| formula | space group | method | result | lab value |
|---|---|---|---|---|
| LiRaGaF6 (lithium radium gallium fluoride) | P312 | r²SCAN shifted to the HSE06 gap | onset of direct absorption at 1 per μm 8.55 eV; calculated onset above band gap 0.35 eV; onset of direct absorption at 10 per μm 9.14 eV; direct absorption at 589 nm 0.00 per μm; efficiency of an ideal solar cell 0.5 μm thick by direct absorption 0.0 % | - |
| Y-Co-Ir compound Y8CoIr2 | C2/m | r²SCAN | resistivity times mean free path along worst axis 48.2 ×10⁻¹⁶ Ω m² | - |
| Sc-Hf-Ir-Au compound ScHfIrAu | P4mm | r²SCAN | plasma frequency 4.55 eV; rms Fermi velocity 4.38 ×10⁵ m/s; resistivity times mean free path 11.5 ×10⁻¹⁶ Ω m²; lowest plasma frequency 3.88 eV; highest plasma frequency 4.85 eV; resistivity times mean free path along best axis 10.2 ×10⁻¹⁶ Ω m² | - |
| Cr3Se4 | P-3m1 | r²SCAN+rVV10 | magnetic moment 1.4 μB per atom | - |
| Mg-Pd-Ga compound Mg4Pd2Ga3 | C2/m | r²SCAN | field gradient Vzz (Pd) 4.37 ×10²¹ V/m²; field gradient's asymmetry (Pd) 0.32; quadrupole coupling size (Pd) 69.7 MHz; highest NQR line (Pd) 20.5 MHz | - |
| MgNi2O4 (magnesium nickel oxide) | Cm | r²SCAN+U | electron effective mass 0.87 electron masses | - |
| Rb3Sr2CaCl9 | P-3m1 | r²SCAN+rVV10 | calculated band gap 5.4 eV | - |
| ErIr3B2 | P6/mmm | r²SCAN | interband ε2 (3 eV) 18; interband ε2 (5 eV) 9.7 | - |
| Sc-Mg-Zr compound ScMg4Zr | Pmmm | r²SCAN | magnetisation 0.087 T; spin polarisation at Fermi level 9 % | - |
| ScTi2PtN | I4/mcm | r²SCAN | formation energy -1.4 eV per atom | - |
| Ti-Al compound Ti3Al5 | Pmmm | r²SCAN | interband ε2 (0.5 eV) 56; interband ε2 (0.75 eV) 40; interband ε2 (1 eV) 30; interband ε2 (1.25 eV) 30; interband ε2 (1.5 eV) 25; interband ε2 (2 eV) 20 | - |
| Sr5Al3F19 | I4/m | HSE | calculated band gap 9.3 eV | - |
| CsLi2Cu2Br6 | C2/m | r²SCAN+U+rVV10 | formation energy -1.2 eV per atom | - |
| SrMgIrGe2 (strontium magnesium iridium germanide) | I-4m2 | r²SCAN | states at the Fermi level 0.62 per eV per atom | - |
| NbMoS4 | Pm | r²SCAN+rVV10 | bulk modulus 55 GPa | - |
| Sc8P3Te4Se | R-3m | r²SCAN | plasma frequency 2.93 eV; rms Fermi velocity 4.02 ×10⁵ m/s; resistivity times mean free path 24.8 ×10⁻¹⁶ Ω m²; lowest plasma frequency 1.77 eV; highest plasma frequency 3.37 eV; resistivity times mean free path along best axis 19.1 ×10⁻¹⁶ Ω m² | - |
| Nb-V-Rh compound Nb2VRh | Ama2 | r²SCAN | mean Bader basin volume (Nb) 15.3 Å³; mean Bader basin volume (V) 11.8 Å³; mean Bader basin volume (Rh) 21.2 Å³ | - |
| Ba-Zn-Ga compound BaZnGa3 | I-4m2 | r²SCAN | electrons per atom (filled shells, Ba 5p) 5.9; band centre from the Fermi level (filled shells, Ba 5p) -13.39 eV; electrons per atom (filled shells, Zn 3d) 10; band centre from the Fermi level (filled shells, Zn 3d) -7.35 eV; electrons per atom (filled shells, Ga 4s) 1.2; band centre from the Fermi level (filled shells, Ga 4s) -6.32 eV | - |
| TbAl3 | R-3m | r²SCAN | shear modulus 66.3 GPa; Young's modulus 156 GPa; Poisson ratio 0.18; density 5.17 g/cm³; hydrostatic bulk modulus 80.1 GPa; universal anisotropy index 0.12 | TbAl3 (hexagonal): density 5.124 g/cm³ (X-ray density) |
| Eu2BiNbO6 (europium bismuth niobium oxide) | C2/m | r²SCAN | mean Bader basin volume (Eu) 18.2 Å³; mean Bader basin volume (Bi) 17.4 Å³; mean Bader basin volume (Nb) 9.1 Å³; mean Bader basin volume (O) 13.8 Å³ | - |
| Sr-Y-Co compound SrY12Co6 | Im-3 | r²SCAN | field gradient Vzz (Y) -5.63 ×10²¹ V/m²; field gradient's asymmetry (Y) 0.22; field gradient Vzz (Sr) 0.00 ×10²¹ V/m²; field gradient Vzz (Co) -3.46 ×10²¹ V/m²; field gradient's asymmetry (Co) 0.83; quadrupole coupling size (Co) 35.1 MHz | - |
| Na2NpPuCl8 (sodium neptunium plutonium chloride) | P2/m | r²SCAN+rVV10 | energy above hull 75 meV/atom; cohesive energy 4.10 eV/atom; density 3.98 g/cm³ | - |
| Sc-Au compound Sc3Au2 | P4/mbm | r²SCAN | reflectance (450 nm) 35 %; reflectance (550 nm) 52 %; reflectance (633 nm) 61 %; reflectance (650 nm) 62 % | - |
| Mg-Zn-Ga compound MgZn6Ga8 | R-3 | r²SCAN | permittivity at 633 nm (ε1) -38; permittivity at 633 nm (ε2) 27 | - |